Computed values

bcc Mo asymmetric Σ75 (3 -4 0)/(2 -11 10) GB, 52.2° misorientation, with interstitial O, MLIP stability rank 119/142 (rank 1 most stable), solute coverage 0.67 atoms/nm²
functional: GGA-PBEsol
remark: not checked against measurements
energy of segregation from the most favorable bulk Mo site (negative for exothermic segregation): -0.87 eV